Calculated properties

| formula | space group | case | theory | remark | result |
|---|---|---|---|---|---|
| elementary step SiH₃Cl* → SiH₃* + Cl* on the Si termination of tetragonal WSi₂(112) at 18.5 nm⁻² W precoverage | - | 1.24 nm² cell | RPBE//rev-vdW-DF2 | an adsorbed state may be short-lived; the layer is metastable; no saddle, as the path falls straight to the products; a reactant or product has no intact minimum | maximum of the proposed path's energy profile (separately adsorbed products set to zero) 1.57 eV |
| initially clean Mo(100) surface with Cl at a coverage of 7.6 × 10¹⁴ cm⁻² | - | recoil ejection of MoCl from the surface, kick along the outward normal to the group MoCl as a whole with ligands that it shared with its neighbours, which has 9 Mo-Mo, 1 Mo-Cl and 1 Cl-Mo bonds to the surface and whose Mo lies 2.03 Å below the highest atom, 0.79 nm² cell at 0 K | PBEsol on r2SCAN geometries | the same calculation in r2SCAN missed its lab check on differences between elements' cohesive energies | energy cost of removing a neutral MoCl group with both fragment and surface held rigid 9.14 eV |
| α-cristobalite SiO₂(101) slab bearing 4.9 single silanols (≡Si-OH) per square nanometer of surface | - | band of the B-O stretch of O bonded to B and Si (mixed with the B-O stretch of O bonded to B and Hf; one mode per cell) at the reacting site after the step B-O-H* + HfCl4 → B-O-HfCl3* + HCl (earlier: BCl3 binds at O-H and loses Cl as HCl, then H2O replaces the grafted group's Cl with OH, releasing HCl (twice)), 1.6 nm² cell | DFT (PBEsol) | the product may have lower forms | average length of the stretching bonds 1.351 Å |
| gas-phase dissociation Al(EtCp)Me2 → Al(EtCp)Me + CH3 | - | - | CCSD(T)//ωB97X-D3(BJ) | not checked against measurements | dissociation energy at 0 K 3.29 eV |
| shorted FeCAP made of (001)-oriented Pca21 Hf₀.₅Zr₀.₅O₂ and (111)-oriented, titanium-terminated TiN electrodes | - | 8 cation planes thick, ordered alloy, rock-salt TiN strained to fit the film, abrupt single-domain model, polarization counted from cubic fluorite, polarized from bottom to top, with one added H atom in the top electrode, one per 79 Å², neutral cell, planes counted from the interface that the polarization points away from | r2SCAN+rVV10 | not checked against measurements; the film became distorted at an interface | local density of states at the Fermi energy in cation plane 7 0.060 per eV per cation; local density of states at the Fermi energy in cation plane 8 0.30 per eV per cation |
| bare m-ZrO₂(1̄11) surface | - | C atom (in C12H29N3Ta; bonded to 3 H and C; C-C 1.53 Å) of reacted Ta(NtBu)(NEt2)3 (split into C12H29N3Ta (on O and Zr) and C4H10N (on Zr)), coverage 0.56 per nm² | r2SCAN+rVV10 | other products may be lower | bond distance R(C–H) 1.09 Å; height z (z = 0 at the top heavy atom of the adsorbate-free surface) 2.7 Å |
| H₂(ads) on (Al,Sc)-terminated Al₃Sc(111) with preadsorbed Al (16.4 nm⁻²) | - | 1.16 nm² cell | r2SCAN+rVV10//rev-vdW-DF2 | the same calculation in rev-vdW-DF2 missed its lab check on clean surfaces; it binds differently on the clean surface | weakening of adsorption relative to the clean surface (positive if weaker) 0.25 eV |
| loss of one I atom from adsorbed SiIOCH(CH₃)₂ to the Si/Ti-terminated Ti₅Si₃(0001) surface, leaving SiOCH(CH₃)₂* and I* | - | - | r2SCAN+rVV10//rev-vdW-DF2 | the same calculation in rev-vdW-DF2 missed its lab check; run without spin, with rev-vdW-DF2's change with spin added; the program warned about an electronic state | barrier height from the adsorbed reactant to the transition state 0.87 eV |
| Ge(111), with one H on each top Ge atom | - | etch step (*Ge)3GeI + I2(g) → (*Ge)2GeI2 + *GeI (I2 breaking the Ge-Ge back bond), 1.25 nm² cell | HSE06-D3(BJ)//r2SCAN+rVV10 with a ωB97M-V cluster correction | r2SCAN+rVV10 missed its lab check on barriers; a lower path may exist; other bonds change too | activation energy from the adsorbed state 2.06 eV; relative energy of the transition state, with the separated reactants as zero 1.70 eV; overall activation barrier (maximum energy increase from any state to a subsequent one) 2.06 eV |
| cyclo[C(CH₂CH₃)(SiH₃)CHCHCHCH]* → cyclo[C(CH₂CH₃)(SiH₂)CHCHCHCH]* + H* on Co/Si-terminated CoSi₂(110) | - | - | harmonic transition-state theory on optB88-vdW//rev-vdW-DF2 | the same calculation in rev-vdW-DF2 missed its lab check on barriers; the barrier may be too low, as DFT didn't follow the whole path; it probably has a faster way to split | log10 of the forward rate constant in s⁻¹ at 200 °C 2.8; log10 of the forward rate constant in s⁻¹ at 300 °C 4.4; log10 of the forward rate constant in s⁻¹ at 400 °C 5.5; log10(k_rev/s⁻¹) at 300 °C, per site at unit coverages -0.9; log10 of the reactive uptake coefficient per gas-surface collision at T = 300 °C -2.2 |
| extra Si atom at an interstitial site near the SiO₂/Si₃N₄ interface | - | 4.9 Å into the amorphous SiO2 from interface 2, bonded to 3 O at charge +4, bonded to 1 O + 2 Si at charge -2 | hybrid DFT (HSE06) | one site in one model; shallow levels aren't counted; includes a wider rearrangement of the stack; probably a metastable form; the defect moves or rebonds away from this site; its depth differs with its charge | stable charge state at the a-Si₃N₄ VBM 3 e |
| S on Si's site near the interface of pseudomorphic Si0.75Ge0.25 on Si(001) | - | 2.1 Å into the Si from interface 1, at a site bonded to 4 Si | hybrid DFT (HSE06) | one site in one model; this method missed its lab check; includes rebonding | vertical trap level above E_V of Si₀.₇₅Ge₀.₂₅, charge state +2 → +1 0.31 eV; energy gained by relaxing the defect in charge state +1 from the geometry of charge state +2 0.09 eV; vertical trap level above E_V of Si₀.₇₅Ge₀.₂₅, charge state +1 → +2 -0.02 eV; energy gained by relaxing the defect in charge state +2 from the geometry of charge state +1 0.24 eV; ΔQ (+2/+1) 2.8 amu^½ Å |
| Sn on In's site with added F near the interface of amorphous HfO2 on amorphous In2O3 | - | 0.3 Å into the amorphous In2O3 from interface 1 | hybrid DFT (HSE06) | one site in one model; shallow levels aren't counted; includes a wider rearrangement of the stack; its depth differs with its charge | stable charge state at the a-In₂O₃ VBM 2 e; thermodynamically stable charge state for E_F at the a-In₂O₃ CBM 0.00 e |
| hydroxylated (0001) surface of α-Al₂O₃ at a bridging OH coverage of 15.3 nm⁻² | - | band of the O-H stretch of hydrogen-bonded OH bonded to two Al and Ru (the higher in wavenumber of 2 such; one mode per cell) at the reacting site after the step O-H* + Ru(EtCp)2 → O-Ru(EtCp)* + EtCpH, 1.4 nm² cell | rev-vdW-DF2 | the product may have lower forms | average length of the stretching bonds 0.980 Å |
| Ga-doped AlN (P63mc, 2.78% of Al sites substituted, 1.3×10²¹ cm⁻³) | - | periodic array of neutral dopants, at the undoped r2SCAN lattice, no spin-orbit coupling | HSE06 on r2SCAN geometries | not checked against measurements | VBM shift upon doping, with host-core alignment 0.013 eV; spectral weight retained by the valence band edge 99 %; Ga character of the VBM 1.0 %; change in CBM energy due to doping, with the host atom cores as reference -0.050 eV; fraction of spectral weight preserved at the conduction band edge 99 %; Ga-projected weight of the conduction-band edge 2.8 % |
| 2H-MoTe2 (P63/mmc) with V on 3.12% of the Mo sites (4.1×10²⁰ cm⁻³) | - | bulk layered crystal, periodic array of neutral dopants, at the undoped r2SCAN+rVV10 lattice, no spin-orbit coupling | TASK on r2SCAN+rVV10 geometries | the same calculation in HSE06 missed its lab check | optical band gap widening of the undoped host with the same number of holes in the rigid-band model 0.083 eV; hole optical mass from rigid-band filling of the pure host to the same carrier concentration 1.10 m0; unscreened plasma energy of the undoped host in the rigid-band approximation at the same hole concentration 0.712 eV |
| monoclinic gallia | - | substitutional Bi impurity at the Ga site (Bi_Ga), on the Ga site with 6 O neighbours at a mean 2.00 Å, net spin 0 μB at charge +2 and 1 μB at charge +1 | r2SCAN + one-dimensional multiphonon theory with HSE06 coupling | the host also self-traps holes; other routes probably dominate; the repulsion is overstated; such values missed their lab check badly, and real capture can be far faster | σ_p (direct multiphonon, 300 K, q = +1) 1e-21 cm² |
| 4H-carborundum | P6₃mc, No. 186 | pair made of a substitutional vanadium impurity at the Si site and a vacancy on the Si sublattice, 4H polytype, charge -2, spin 1/2, on the hexagonal site of Si and the quasi-cubic site of Si, about C1 symmetry, nucleus: Si with 4 C at 1.83 to 1.91 Å, 1.83 Å from the atom with the most spin, the higher in isotropic coupling's size of 2 such | DD-PBE0 on HSE06 geometries | the ground state is unsure | Voronoi spin population of the atom 0.011 electrons |
| reactant complex of the gas-phase ligand exchange Cu(iPr-amd) + SiH(CH3)3 → CuH + Si(CH3)3(N(C(CH3)(NCH(CH3)2))(CH(CH3)2)) | - | singlet; iPr-amd: N,N'-diisopropylacetamidinate | ωB97X-D3(BJ) | - | ΔS(298 K, 1 bar) relative to separated reactants -163.5 J/(mol K); Cu–Si bond length (additional bond between the reactants) 2.42 Å; Mayer bond order (MBO) of the additional Cu–Si bond linking the reactants 0.49; net Hirshfeld charge on the first reactant moiety -0.02 e |
| copper dialuminide (CuAl₂) | I4/mcm, No. 140 | free-standing 0.75 nm thick (101) film, 12 atomic layers, both faces Al-terminated and cut 0.34 Å above the next Cu layer, with 4.3 N atoms/nm² adsorbed in an ordered layer on the top face, 300 K, current along [010] | DFT (r2SCAN) | not checked against measurements; partly reconstructed from the ideal cut | width-normalised ballistic conductance for a chemical potential shift of -0.2 eV 4.50 G₀/nm; width-normalised ballistic conductance for a chemical potential shift of -0.1 eV 4.38 G₀/nm; width-normalised ballistic conductance for a chemical potential shift of +0.1 eV 4.41 G₀/nm; width-normalised ballistic conductance for a chemical potential shift of +0.2 eV 4.77 G₀/nm |
| an extra Mg atom in amorphous silicon oxycarbide with 9% C and no H | - | charge 0, mean over cells | DFT (r2SCAN) | not checked against measurements; the glass is a bond-switching model; a lower path may be missing; charge or spin leaves the guest in some cells | energy barrier to migrate 10 Å from the most stable site 2.96 eV |
| MnCl₂(101̄4) slab | - | reaction Mn* + 2 Cl* + CH3SH(g) → Mn vacancy + MnCl(SCH3)(g) + HCl(g) at a top Mn atom (originally bonded to 5 Cl), 1.58 nm² cell | ωB97M-V//r2SCAN+rVV10 | r2SCAN+rVV10 missed its lab check on which materials etch | ΔE_rxn per atom removed (overall reaction) 3.86 eV |
| Si dangling bond back-bonded to one Ge, one O and one Si near the interface of HfO₂/SiO₂ on Si₀.₅Ge₀.₅(001) pseudomorphically strained to Si | - | 0.4 Å into the Si0.5Ge0.5 from interface 4, the lower (001) face of Si0.5Ge0.5 against SiO2, total charge 0, reaction: Si-H + H2O → Si-OH + H2 | HISS | one path at one site in one model; the molecule starts bonded to another atom; not checked against measurements | IS energy vs. isolated neutral passivated site + H₂O(g) -1.30 eV |
| hexagonal lanthanum(III) oxide | P3̄m1, No. 164 | substitutional Fe impurity at the La site (Fe_La), net spin 6 μB at charge +1 and 5 μB at charge 0 | DD-r2SCAN | the host also self-traps holes; such barriers missed their lab check, and real ones can be far lower | hole capture barrier from Marcus theory (initial charge state 0) 0.00 eV |
| wurtzite GaN | P63mc | Mn on Ga's site next to interstitial F, in its lowest form at each charge | hybrid DFT (HSE06) | not checked against measurements | change in defect formation energy at -1.5% volumetric strain under hydrostatic deformation, charge state 0 130 meV; change in defect formation energy at +1.5% volumetric strain under hydrostatic deformation, charge state 0 -126 meV; change in defect formation energy at -2% biaxial strain in the (001) plane for charge state 0 160 meV; change in defect formation energy at +2% biaxial strain in the (001) plane for charge state 0 -176 meV; formation energy at -1% strain under [100] uniaxial stress relative to the unstrained crystal, charge state 0, energetically most favourable orientation 9 meV; formation energy at +1% strain under [100] uniaxial stress relative to the unstrained crystal, charge state 0, energetically most favourable orientation -38 meV |
| wurtzite aluminium nitride | P6₃mc, No. 186 | Mg–S complex (Mg_Al–S_N), charge +1, spin 1/2, about Cs symmetry, nucleus: N with 3 Al at 1.90 to 1.96 Å and 1 Mg at 2.12 Å, with the most spin | r2SCAN on HSE06 geometries | in a test radical the isotropic part was over 25% off the all-electron value | isotropic ¹⁴N hfcc 34.8 MHz; ¹⁴N anisotropic hyperfine constant b (A∥ = a + 2b) 29.9 MHz |
| bixbyite (Ia-3) Y₂O₃ with a hydroxylated (111) face carrying bridging OH at an areal density of 3.1 nm⁻² | - | O atom (in C2F3O2; bonded to C, and to 2 Y of the surface) of the adsorbed product of the step OH* + CF3COOH → O2CCF3* + H2O, coverage 0.52 per nm² | PBEsol ΔSCF on r2SCAN+rVV10 geometries | not checked against measurements; the product may have lower forms | ΔBE(O 1s) vs. O bonded to C in CF₃COOH(g) -2.89 eV |
| Ga-Zn-O in the amorphous phase (Ga:Zn at. ratio 1:1) | - | O atom (neighbours Ga at 1.81 Å (which has 4 O), Zn at 1.87 Å (3 O), Zn at 1.93 Å (4 O); 3.08 Å from the defect) at an O vacancy (charge +2; the missing O was bonded to 3 Ga; nearest metals Ga at 1.8 Å, Ga at 2.2 Å, Ga at 2.5 Å, Zn at 2.9 Å and Zn at 3.8 Å) | LAK with a full core hole on r2SCAN geometries | such values missed their lab check; a learned potential made the glass; includes a lasting rearrangement of the glass | shift in the O K-edge absorption threshold with respect to the same atom without the defect -0.10 eV; shift in the center of gravity of the O K-edge absorption relative to the same atom without the defect 0.10 eV |
| gas-phase dissociative electron attachment e⁻ + MgCl(NEtMe) → Mg(NEtMe)⁻ + Cl | - | - | ωB97M-V//ωB97X-D3(BJ) | not checked against measurements | thermodynamic threshold (T = 0 K) 3.80 eV |
| three-step thermal ALD cycle Ni(Me-amd)2 → NH₃ → H₂ depositing Ni on Ni(111) | - | doses: 10 Pa for 2 s then 100 Pa for 10 s then 100 Pa for 10 s, with 5 s purges, Me-amd: N,N'-dimethylacetamidinate | a mean-field microkinetic model on optB88-vdW//rev-vdW-DF2 (worse than guessing on published processes) | this model missed its lab check; the model has no sink for the precursor's carbon, so any that stays limits growth; no sign that the precursor is stable | top of the ALD temperature window over a 50 to 400 °C sweep 400 °C |
| wet-etch step in which HBr in water breaks the W-O bond of the WO₃ cluster model WO₂(OH)-OWO₂OH | - | 3 further explicit waters, etchant at 1 mol/L, its parts already together, a path on which the metal first binds the new group | B3LYP-D4/C-PCM | this method missed its lab check; the metal has fewer neighbors than in many solids, so may react far more easily than its film; the metal may hold too few waters; ωB97M-V's barriers on metals are below measured ones; forms with a further bridge, which can be much lower, were left out | Gibbs energy change at 25 °C on going from the structure at the foot of the ωB97M-V barrier to the one at its top 49.3 kJ/mol |
| amorphous InGa₃Zn₂O₈ with an amorphous Al₂O₃ overlayer | - | Zn atom (bonded to 4 O at 2.00 to 2.05 Å; bonded to the added O; 5.9 Å into the amorphous InGa3Zn2O8 from the interface) at interstitial O (charge -2; 6.5 Å into the amorphous InGa3Zn2O8 from the interface) in a stack | r2SCAN ΔSCF on HSE06 geometries | atoms' shifts narrowly missed their lab check; one small model of the interface; includes a wider rearrangement of the stack; atoms move off their sites | Zn 2p core-level shift (CLS) referenced to the same atom in the defect-free cell -0.36 eV |